First-principles data

compound & symmetry & case & method & net spin moment of the cell [μB] & largest spin moment on one atom [μB] \\
\hline
scandium oxide (Sc$_{2}$O$_{3}$) & R$\bar{3}$c & Pb dopant on a Sc site, 3.57% Pb & DFT (r2SCAN) & 1 & 0.151 \\